crystal & symmetry & measured & method & formation energy [eV/atom] \\
\hline
rhombohedral YAgSe2 & No. 166 & - & r²SCAN & -1.40 \\
tetragonal Zr2P3S & No. 99 & - & PBEsol & -1.23 \\
cubic Li2MgAl & No. 216 & - & r²SCAN & -0.12 \\
rhombohedral MgMo2CH4 & No. 166 & - & r²SCAN & 0.00 \\
orthorhombic Sr3In2Ge & No. 63 & - & r2SCAN+rVV10 & -0.62 \\
rhombohedral MoSeS & No. 160 & - & HSE06+D3 & -0.86 \\
beta-FeP4 & C2/c & - & r²SCAN & -0.31 \\
zinc-blende BAs & - & - & r2SCAN+rVV10 & -0.12 \\
V2MoO8 & Cm & - & r²SCAN & -2.28 \\
corundum-type Ti2O3 & R-3c & formation enthalpy -1521 kJ/mol (trigonal, 298 K) & r2SCAN+rVV10 & -3.22 \\
Ba2Mg3Cd & R-3m & - & r2SCAN+rVV10 & -0.15 \\
orthorhombic SrGa2HBr5 & No. 19 & - & r²SCAN & -1.21 \\